According to r²SCAN+rVV10//rev-vdW-DF2, the reaction Co(iPr-amd)* → Co* + iPr-amd* on Co/Si-terminated CoSi(100) (iPr-amd: N,N'-diisopropylacetamidinate) (remark: the same calculation in rev-vdW-DF2 missed its lab check; the energy of spin polarization is rev-vdW-DF2's; may be too high, as its change with spin is borrowed; DFT didn't follow the whole path; the slab's lower magnetic state isn't used) has an activation barrier relative to the adsorbed reactant of 1.65 eV.

According to RPBE//rev-vdW-DF2, CHC(a) → CH(a) + C(a) on Ru(0001) precovered with 3.9 × 10¹⁴ N atoms/cm² (1.02 nm² cell) (remark: the layer rearranges into a higher form than its reference, and a lower one may exist; the search may have missed a lower arrangement of the layer) has an activation barrier relative to the adsorbed reactant of 1.22 eV, a transition-state energy relative to the separately adsorbed products of 0.90 eV and a coverage-induced shift of the transition-state energy from its clean-surface value, both relative to the gas phase of 0.97 eV.

According to RPBE//rev-vdW-DF2, the reaction Ir(cyclo[C(CHCH3)CHCHCHCH])* → Ir* + cyclo[C(CHCH3)CHCHCHCH]* on Ir(111) has an activation barrier relative to the adsorbed reactant of 1.71 eV.

At the optB88-vdW//rev-vdW-DF2 level, the reaction Ti(CH3)2Cp2* → Ti(CH2)(CH3)Cp2* + H* on Si-terminated C54-TiSi2(111) (remark: the same calculation in rev-vdW-DF2 missed its lab check) shows an activation barrier relative to the adsorbed reactant of 0.63 eV and a transition-state energy relative to the gas-phase reactant of -0.18 eV.